DFT results

| Formula | System | Method | Remark | Result |
|---|---|---|---|---|
| aqueous oxidation of the Si-H bond of Si(SiH3)3-H (a cluster model of silicon) by H2O2 with NH3 | multi-step oxidation pathway, 3 extra explicit waters, 1 mol L⁻¹ pre-associated etchant | ωB97M-V/C-PCM//B3LYP-D4 | this method missed its lab check; probably too high, as this functional overestimates saddles with a long O-O bond | Gibbs energy barrier at 25 °C (largest rise from the reactants or any minimum reached first) 129.8 kJ/mol; log10 of the Eyring rate per bond in s⁻¹ (25 °C, 1 mol/L of preassociated etchant) -9.9 |
| elementary step CCH2CH2CCCHCHC* + * → CCH2CH2C* + CCHCHC* on Ru(0001) | - | rev-vdW-DF2 | this method missed its lab check | activation barrier from the adsorbed reactant 0.73 eV |